crystal  symmetry  method  remark  E<sub>form</sub> [eV atom⁻¹]
magnesium indium telluride  I-4, no. 82  AM05  -  -0.45
Nb1 O6 Sr2 Zr1  I4/m, no. 87  optB88-vdW  doubtful: it includes the strain energy of another functional's geometry  -3.56